{"compound": "adatom of tungsten on the C11b WSi2(112) surface with silicon as the topmost layer", "system": "surface atoms displaced to the lowest-energy structure found in the as-cut cell", "method": "RPBE + transition-state theory with r²SCAN vibrations", "remark": "the same calculation in r2SCAN missed its lab check on pure metals' adatoms; its lowest form is W on Si's site plus Si adatom; a lower path may exist; may depend on the cell's size; uses lower magnetic states in which it wasn't relaxed; this form of the face wouldn't be stable in equilibrium", "decimal logarithm of the defect diffusivity in cm²/s for surface migration along [11-1] at 300 °C": -13.2}
{"compound": "amorphous Ga-Zn mixed oxide with a molar Ga-to-Zn ratio of 1:2", "system": "O atom (bonded to 2 Ga and 1 Zn; to 2 Ga and 2 Zn without the defect; 1.22 Å from the defect) at an O vacancy with one H 2.1 Å away (charge +1; as H on metal; the missing O was bonded to 3 Ga; the metals nearest to the vacant site are Ga at 1.9 Å, Ga at 2.2 Å, Ga at 2.4 Å, Zn at 2.6 Å and Zn at 2.7 Å)", "method": "DFT (r2SCAN)", "remark": "not checked against measurements; a learned potential made the glass; without the cell's charged background, about 0.2 eV higher per unit of positive charge; with the core hole its sign may differ", "initial-state oxygen 1s core-electron binding energy minus its mean value in the film without defects [eV]": 0.58, "O 1s BE shift (initial state only, same atom, defective minus pristine) [eV]": 0.39}
{"compound": "4H-silicon carbide", "system": "vanadium-for-Si substitution neighboring an interstitial F atom, 4H polytype, charge +1, spin 1/2, on the quasi-cubic site of Si, about C1 symmetry, nucleus: C with 3 Si at 1.87 to 1.88 Å and 1 V at 1.91 Å, 1.91 Å from the atom with the most spin", "method": "hybrid DFT (HSE06)", "principal ¹³C hyperfine coupling constant of smallest magnitude [MHz]": -14.5, "intermediate-magnitude principal value of the ¹³C hyperfine tensor [MHz]": -15.5, "largest-magnitude principal component of the carbon-13 HFC tensor [MHz]": -21.5, "core-polarization correction to the ¹³C Fermi-contact hyperfine coupling [MHz]": 6.12}
{"compound": "hydroxylated monoclinic HfO2(-111), with 2.3 terminal OH and 2.3 bridging OH per nm²", "system": "N atom (bonded to H and 2 C, and to Hf of the surface; donating an H bond to O) of intact adsorbed HNEt2, coverage 0.76 per nm²", "method": "PBEsol ΔSCF on r²SCAN+rVV10 geometries", "remark": "its lab check passed, but had no case like this", "binding energy E_b of the nitrogen 1s level with respect to the vacuum level of the surface without adsorbates (calibrated to one measured line) [eV]": 404.37}
{"compound": "non-crystalline In–Ga–Zn oxide with [In]:[Ga]:[Zn] = 1:1:2", "system": "Ga atom (neighbours O at 1.83, 1.85, 1.88 and 1.91 Å; nearest metal Zn at 3.17 Å; 4.55 Å from the defect) at an O vacancy holding one H (charge 0; as H on metal; the missing O was bonded to 2 Ga and 1 Zn; nearest metals Ga at 1.5 Å, Zn at 2.0 Å, In at 3.0 Å, Zn at 3.2 Å and Zn at 3.3 Å)", "method": "DFT (r2SCAN)", "remark": "a learned potential made the glass; this form is never the stable one in HSE06", "s contribution to the local spin moment in the PAW sphere [electrons]": 0.006, "p-projected spin density integrated over the atomic PAW sphere [electrons]": 0.005, "l = 2 spin population in the atom's PAW augmentation sphere [electrons]": 0.001}
{"compound": "reaction Si2H6* → 2 SiH3* on Si-terminated IrSi(011) (axes b < a < c) precovered with 2.5 CH2CHCH2 per nm²", "system": "A = 1.57 nm²", "method": "harmonic transition-state theory on RPBE//rev-vdW-DF2", "remark": "it may split as it lands; the path may rise further; only an estimate, as no saddle converged; the reactant is unbound in this method, so this means little", "log10 of the rate constant of the forward reaction in s⁻¹ at 200 °C": -0.4, "log10 of the rate constant of the forward reaction in s⁻¹ at 300 °C": 1.5, "log10 of the rate constant of the forward reaction in s⁻¹ at 400 °C": 2.9}
{"compound": "low-cristobalite SiO2 (101) facet carrying trimethylsilyloxy groups at 2.4/nm² and OH at 2.4/nm²", "system": "Si atom (in a molecule with no bond to the surface; bonded to H and 3 N) of intact adsorbed SiH(NMe2)3, at a coverage of 0.61/nm²", "method": "r²SCAN+rVV10", "remark": "one of several forms of this termination", "bond length d(Si-H) [Å]": 1.48, "shortest Si–N bond length [Å]": 1.70, "maximum bond distance r_max(Si–N) [Å]": 1.76, "vertical offset Δz from the highest non-H atom of the pre-adsorption surface [Å]": 0.4}
{"compound": "substitutional Cu on Al sites at the NiAl(110)/3C-SiC(111) interface (Si-terminated SiC)", "system": "1.16 nm² of interface per solute atom, surface cell ratio 10:14, relative rotation 10.9°, residual SiC strain 1.4% / -0.6%", "method": "DFT (r2SCAN)", "remark": "this method missed its lab check; an idealized interface, with no sites tried inside the SiC", "Δ(2γ_int) per solute atom in the Rice-Wang model, solute on the NiAl fracture surface (negative = embrittling) [eV]": 0.39, "ΔW_sep (solute on the NiAl fracture surface) [J/m²]": 0.05}
{"compound": "monoclinic zirconia", "space_group": "P21/c", "system": "Al–C complex (Al_Zr–C_O), charge +2, spin 1/2, on the O site with 3 Zr at a mean 2.09 Å, about C1 symmetry, nucleus: Zr with 7 O at 2.03 to 2.36 Å, 3.41 Å from the atom with the most spin", "method": "hybrid DFT (HSE06)", "⁹¹Zr nuclear quadrupole coupling constant (NQCC) [MHz]": -37.3, "asymmetry parameter η": 0.41, "∫(ρ↑ − ρ↓) dV over the atom's Voronoi cell [electrons]": 0.010, "atomic s spin population ρ_s (PAW sphere) [electrons]": 0.002, "d contribution to the site's PAW-sphere spin magnetisation [electrons]": 0.006}
{"compound": "Si2H6* → 2 SiH3* on Si-terminated Mo3Si(110) with 7.4 nm⁻² of preadsorbed Br", "system": "A = 1.35 nm²", "method": "harmonic transition-state theory on RPBE//rev-vdW-DF2", "remark": "the saddle has no imaginary mode on a rigid slab; the layer rearranges into a higher form than its reference, and a lower one may exist; the saddle is mainly another motion than the bond's breaking; the reactant is unbound in this method, so this means little", "log10 of the rate constant of the forward reaction in s⁻¹ at 200 °C": -39.5, "log10 of the rate constant of the forward reaction in s⁻¹ at 300 °C": -31.0, "log10 of the rate constant of the forward reaction in s⁻¹ at 400 °C": -25.1}
{"compound": "the aqueous equilibrium [MoO2(HPO4)(OH)(H2O)2]⁻ ⇌ [MoO3(HPO4)]²⁻ + 2 H2O + H⁺", "system": "ligand, in any protonation state: phosphate", "method": "PBE0-D3(BJ)/SMD//B3LYP-D4 with 12 explicit outer waters", "remark": "the same calculation in ωB97M-V/SMD missed its lab check; the method's mean absolute error on like measurements is 2.2 log units", "acid ionization constant (pK_a) at 25 °C": -0.8}
{"compound": "unpassivated Ir(111) surface", "system": "reaction OMe* → O* + CH3* (ligand's decomposition on a metal; following MeOH → OMe* + H), surface supercell of 1.02 nm²", "method": "r²SCAN+rVV10", "net charge of the reacting C atom from Bader analysis of the transition state [e]": 0.06, "net charge of the reacting O atom from Bader analysis of the transition state [e]": -0.82}
{"compound": "amorphous Ga-Zn mixed oxide with a molar Ga-to-Zn ratio of 1:1", "system": "Zn atom (bonded to 4 O at 1.93 to 2.02 Å), sample 7, generated by quenching, no defect introduced", "method": "DFT (r2SCAN)", "remark": "such values missed their lab check; a learned potential made the glass", "⁶⁷Zn quadrupole coupling C_Q (eQV_zz/h) [MHz]": -18.5, "electric field gradient asymmetry parameter": 0.53}
{"compound": "bare Ta(110)", "system": "O atom (in CH2O; bonded to C, and to 2 Ta of the surface) of the adsorbed product of the step OMe* → H2C=O* + H* (earlier: OMe is adsorbed alone), coverage 0.81 per nm²", "method": "r²SCAN ΔSCF on r²SCAN+rVV10 geometries", "remark": "not checked against measurements; the product may have lower forms", "core-level O 1s binding-energy shift (relative to O bonded to H and C in gaseous MeOH, after adding the adsorbate-free surface's work function) [eV]": -2.73, "initial-state part of the O 1s shift (relative to O bonded to H and C in gaseous MeOH, after adding the adsorbate-free surface's work function) [eV]": 2.10, "final-state (screening) part of the O 1s shift (relative to O bonded to H and C in gaseous MeOH, after adding the adsorbate-free surface's work function) [eV]": -4.83}
{"compound": "gas-phase ion-pair formation e⁻ + LaCl2(NEt2) → LaCl2⁻ + NEt2⁺ (rearranged) + e⁻", "method": "ωB97M-V//ωB97X-D3(BJ)", "remark": "not checked against measurements", "reaction threshold energy from thermochemistry at 0 K [eV]": 7.60}
{"compound": "gaseous InF2Br", "system": "name: bromodifluoroindium", "method": "G0W0@ωB97X-D3(BJ)//ωB97X-D3(BJ)", "remark": "not checked against measurements", "binding energy of the occupied level numbered 2 from the HOMO, degenerate sets counted once [eV]": 13.0, "binding energy of the occupied level numbered 3 from the HOMO, degenerate sets counted once [eV]": 14.1, "binding energy of the occupied level numbered 4 from the HOMO, degenerate sets counted once [eV]": 14.6, "binding energy of the occupied level numbered 5 from the HOMO, degenerate sets counted once [eV]": 14.6, "binding energy of the occupied level numbered 6 from the HOMO, degenerate sets counted once [eV]": 16.3, "binding energy of the occupied level numbered 7 from the HOMO, degenerate sets counted once [eV]": 24.7}
{"compound": "wurtzite gallium nitride", "system": "Fe–vacancy complex (Fe_Ga–V_Ga), spin state with total moment 2 μB for defect charge 0 and 3 μB for defect charge -1", "method": "hybrid DFT (HSE06)", "remark": "the spin is unsure; may be a broken-symmetry spin state", "ΔQ (0/-1) [amu^½ Å]": 1.64, "largest atomic displacement between the 0 and -1 charge states [Å]": 0.11}
{"compound": "Ga-doped wurtzite ZnO with Ga on 12.5% of cation sites and charge-compensating vacancies on 6.25% of cation sites", "system": "zero stress, one Zn39Ga6O48 special quasirandom structure (SQS)", "method": "DFT (r2SCAN)", "remark": "not checked against measurements", "open-circuit longitudinal sound velocity along the c axis [km s⁻¹]": 5.98}
{"compound": "Si3H8 adsorbed on Si-terminated PtSi(011) (axes b < a < c) precovered with 4.4 PF3 per nm²", "system": "A = 1.58 nm²", "method": "rev-vdW-DF2", "remark": "the layer has a lower arrangement that the search missed; the search may have missed a lower arrangement of the layer", "Bader net charge Q_ads [e]": 0.04, "change in work function due to adsorption [eV]": 0.14, "ω_max of the adsorbate (harmonic) [1/cm]": 2179}
{"compound": "protolysis reaction PtCl2(CO)2(g) + CH3C(O)OH(g) → Pt(CH3C(O)O)Cl(CO)2(g) + HCl(g)", "method": "ωB97M-V//ωB97X-D3(BJ)", "remark": "this method missed its lab check on transition metals' reaction enthalpies; a species has a lower, rearranged form", "molar reaction enthalpy Δ_rH at T = 298 K [kJ mol⁻¹]": 57.4, "molar Gibbs energy change on reaction at 100 °C and a pressure of 1 bar [kJ mol⁻¹]": 65.9, "molar Gibbs energy change on reaction at 200 °C and a pressure of 1 bar [kJ mol⁻¹]": 68.6, "molar Gibbs energy change on reaction at 300 °C and a pressure of 1 bar [kJ mol⁻¹]": 71.3, "molar Gibbs energy change on reaction at 400 °C and a pressure of 1 bar [kJ mol⁻¹]": 74.0}
{"compound": "Sn on 1L 1T-PtSe2 (one adsorbed atom)", "method": "r²SCAN+rVV10", "remark": "relaxed in another spin state, of nearly the same energy; may depend on the cell and k-mesh", "adatom–Se bond length (shortest) at the lowest-barrier diffusion transition state [Å]": 2.75, "adatom height at the transition state of the easiest hop, relative to the clean surface's outermost atom [Å]": 2.07, "net atomic charge from Bader analysis at the saddle of the easiest hop [e]": 0.60, "absolute Hirshfeld spin moment of the adatom at the saddle point of the easiest hop [Bohr magnetons]": 0.60}
{"compound": "wet-etch cleavage of the Hf–O bond of Hf(OH)3–OTi(OH)3 (doped/mixed HfO2 cluster model) by HF(aq) with H3O⁺(aq)", "system": "reactants plus 3 explicit H2O, preformed etchant complex conc. 1 M, incoming group attaches to the metal first", "method": "ωB97M-V/SMD//B3LYP-D4", "remark": "this method missed its lab check; the metal has fewer neighbors than in many solids, so may react far more easily than its film; the metal may hold too few waters; ωB97M-V's barriers on metals are below measured ones; forms with a further bridge, which can be much lower, were left out", "ΔE‡_elec(gas) contribution to ΔG‡ (25 °C) [kJ mol⁻¹]": 80.1, "implicit-solvent correction to the activation free energy at 25 °C [kJ mol⁻¹]": -8.2, "contribution of the zero-point energy change to the free energy of activation at 25 °C [kJ mol⁻¹]": -3.7, "ΔH_therm contribution to ΔG‡(25 °C) [kJ mol⁻¹]": -1.9, "−TΔS‡ at 25 °C [kJ mol⁻¹]": 4.1}
{"compound": "2H-tungsten diselenide", "system": "Cl–P complex (Cl_Se–P_Se), 2H polytype, at the measured lattice, charge 0, C3v symmetry, local vibrational mode: the highest of 2", "method": "DFT (r2SCAN)", "harmonic vibrational frequency [1/cm]": 387, "ν̃_harm (³⁵Cl → ³⁷Cl at the defect's Cl) [1/cm]": 386}
{"compound": "HZO (HfZrO4)", "space_group": "Pc", "system": "La–Si complex (La_Zr–Si_Hf), polar orthorhombic phase, Hf and Zr in alternate (001) planes, charge 0, spin 1/2, about C1 symmetry, nucleus: Zr with 7 O at 2.03 to 2.41 Å, 2.05 Å from the atom with the most spin", "method": "DD-PBE0 on HSE06 geometries", "remark": "a lower, rearranged state exists; the isotropic part lacks core polarization", "Zr-91 spin-dipolar hyperfine constant A_dip (A∥ = A_iso + 2A_dip) [MHz]": -0.61}
{"compound": "amorphous In-Ga-Zn oxide (In:Ga:Zn = 5:1:6)", "system": "In atom (with a share of the trapped electrons; neighbours O at 2.16, 2.23 and 2.29 Å; nearest metal Zn at 2.89 Å; 2.73 Å from the defect) at interstitial H (charge -1; as a hydroxyl; nearest metals Zn at 2.5 Å, Zn at 2.6 Å, Ga at 2.7 Å, In at 2.7 Å and In at 2.8 Å)", "method": "LAK ΔSCF on r²SCAN geometries", "remark": "not checked against measurements; a learned potential made the glass; it may ionize in a larger cell; metals trap two of the electrons, and in HSE06 such forms are almost never as stable as charge +1; includes a lasting rearrangement of the glass; without the cell's charged background, about 0.2 eV higher per unit of positive charge", "In 3d chemical shift in binding energy, referenced to the average of all In sites in the defect-free film [eV]": -0.23}
{"compound": "titanium monosilicide (TiSi)", "space_group": "Pnma", "system": "K diffusion via vacancies, on the Si site, paired with a V_Si, axes b < c < a", "method": "PBEsol on r²SCAN geometries", "remark": "not checked against measurements; an upper bound; activation energies built on it missed their lab check", "migration barrier E_m (∥ [010]) [eV]": 2.28, "upper limit of the migration energy within the (100) plane [eV]": 4.26, "upper limit on the migration energy for diffusion in all three dimensions [eV]": 4.39, "E_saddle,max (solute hops) − E_min (solute–vacancy pair) [eV]": 2.28}
{"compound": "atomic H adsorbed on Co/Si-terminated CoSi(100) precovered with 15.4 H per nm²", "system": "A = 1.17 nm²", "method": "rev-vdW-DF2", "Bader net charge Q_ads [e]": -0.28, "change in work function due to adsorption [eV]": 0.00, "ω_max of the adsorbate (harmonic) [1/cm]": 1190}
{"compound": "non-crystalline In–Ga–Zn oxide with [In]:[Ga]:[Zn] = 3:1:2", "system": "In atom (bonded to 6 O; 3.97 Å from the defect) at interstitial H (charge -1; as H on metal; nearest metals In at 1.8 Å, Zn at 2.0 Å, Ga at 2.7 Å, In at 2.8 Å and Zn at 2.9 Å)", "method": "DFT (r2SCAN)", "remark": "not checked against measurements; a learned potential made the glass; usually not the lowest form at this charge; includes a lasting rearrangement of the glass; without the cell's charged background, about 0.2 eV higher per unit of positive charge; with the core hole its sign may differ", "initial-state indium 1s core-electron binding energy minus its mean value in the film without defects [eV]": -0.30, "In 1s BE shift (initial state only, same atom, defective minus pristine) [eV]": -0.02}
{"compound": "SiH2Cl2 on Ni/Si-terminated NiSi(111) with 6.9 preadsorbed Cl atoms/nm²", "system": "A = 1.16 nm²", "method": "rev-vdW-DF2", "Bader net charge Q_ads [e]": -0.01, "change in work function due to adsorption [eV]": 0.17, "ω_max of the adsorbate (harmonic) [1/cm]": 2217}
{"compound": "N on Si's site near the interface of Si4O5N2 on Si(001)", "system": "7.3 Å into the Si from interface 1", "method": "HISS", "remark": "one site in one model; shallow levels aren't counted", "most stable defect charge state with the Fermi energy at the top of the silicon valence band [e]": 1, "stable charge state with the Fermi level at the conduction band minimum of Si [e]": -1}
{"compound": "Si,Ce co-doped antipolar orthorhombic Pbca ZrO2 with 6.25% Si and 6.25% Ce on the cation sites", "system": "zero stress, one Zr28Si2Ce2O64 special quasirandom structure (SQS)", "method": "DFT (LDA)", "remark": "not checked against measurements", "calculated electronic band gap (counting any defect levels) [eV]": 1.99}
{"compound": "polar Pca2₁ phase of ZrO2 with 6.25 cat.% Ba and 12.5 cat.% Nb", "system": "zero stress, single Zr26Nb4Ba2O64 SQS, single domain, axis 1 ∥ long axis, axis 3 ∥ P (fluorite reference)", "method": "DFT-PBEsol", "remark": "not checked against measurements", "piezoelectric coefficient d33 [pm/V]": -2.1, "piezoelectric coefficient d31 [pm/V]": -5.4, "piezoelectric coefficient d32 [pm/V]": -5.3, "piezoelectric coefficient d15 [pm/V]": -4.8, "piezoelectric coefficient d24 [pm/V]": 9.1, "thin-film piezoelectric coefficient d33,f along c, substrate-clamped [pm/V]": -5.43}